First-principles data

At the r2SCAN level, substitutional Nb on the vanadium site in vanadium aluminum carbide [P63/mmc, #194] shows a local magnetic moment on Nb of 0 Bohr magnetons, a V_rel of 6.1 Å^3, a minimum Nb-C distance of 2.12 Å and a minimum Nb-Al distance of 2.74 Å.
According to HSE06, substitutional Fe on the Ga site paired with Be at an interstitial site in wurtzite gallium nitride [P63mc, #186] (charge +1, spin 2, about Cs symmetry, nucleus: N with 1 Be at 1.65 Å, 3 Ga at 1.98 to 2.03 Å and 1 Fe at 2.19 Å, 2.19 Å from the atom with the most spin, mean of 2 alike) (remark: the sign means little, as η is near 1) has an e²Qq/h (¹⁴N) of -0.89 MHz and an asymmetry parameter η of 0.96.
According to ωB97X-D3(BJ), the reactant complex of the gas-phase oxidative addition Rh(EtCp)(CO) + CH3CH2I → Rh(C2H5)(EtCp)I(CO) (singlet spin state) has an entropy with respect to the infinitely separated reactants (298 K, 1 bar) of -177.7 J/(mol K) and a Hirshfeld group charge Q of the atoms originating from the first reactant of -0.17 e.
At the r2SCAN level, an O atom (bonded to 1 Ga and 3 Zn; 2.98 Å from the defect) at an O vacancy holding one H (charge +1; as H on metal; the missing O was bonded to 4 Zn; nearest metals Zn at 1.7 Å, Zn at 1.9 Å, Zn at 2.1 Å, Zn at 2.4 Å and Zn at 3.4 Å) in non-crystalline Ga-Zn oxide of metal composition Ga:Zn = 1:2 (remark: not checked against measurements; a learned potential made the glass; without the cell's charged background, about 0.2 eV higher per unit of positive charge; with the core hole its sign may differ) shows an O 1s binding energy shift in the initial-state approximation, relative to the O mean in the pristine film of 0.40 eV and an initial-state O 1s core-level shift (CLS) from the same atom's binding energy in the pristine structure of -0.04 eV.
According to LAK on r²SCAN geometries, an O atom (bonded to 2 Ga and 1 Zn at 1.83 to 2.07 Å) in non-crystalline Ga-Zn oxide of metal composition Ga:Zn = 1:1 (quenched structure 6, no defects) (remark: such values missed their lab check; a learned potential made the glass) has a C_Q(¹⁷O) of 4.70 MHz.
At the RPBE on rescaled r²SCAN geometries level, a free-standing (111) slab, 0.71 nm thick, of gold [Fm-3m, #225] (3 layers of atoms, upper face decorated with ordered oxygen adatoms (6.8 nm⁻²), J ∥ [1-21], T = 300 K) (remark: not checked against measurements; partly reconstructed from the ideal cut) shows a ballistic conductance per unit width for a Fermi level shift of -0.2 eV of 4.71 G₀/nm, a ballistic conductance per unit width for a Fermi level shift of -0.1 eV of 4.83 G₀/nm, a ballistic conductance per unit width for a Fermi level shift of +0.1 eV of 4.89 G₀/nm and a ballistic conductance per unit width for a Fermi level shift of +0.2 eV of 4.91 G₀/nm.
At the RPBE//rev-vdW-DF2 level, SiH3OCH(CH3)2* dissociation into CH3CH(CH3)O* and SiH3* on the Si/Ti-terminated Ti5Si3(0001) surface (remark: not checked against measurements; the program warned about an electronic state) shows a reaction energy relative to isolated adsorbed species, without coadsorbate interactions of -0.91 eV.
At the PBEsol level, substitutional Er on the In site in bixbyite indium oxide [Ia-3, #206] (indium site of C2 point symmetry, defect with charge +2 e) shows a minimum principal value of the onsite force-constant tensor Φii of the erbium atom of 15.5 eV/Å², an on-site force constant of Er along the intermediate principal axis of 19.9 eV/Å² and a largest eigenvalue of the on-site force-constant matrix of Er of 25.1 eV/Å².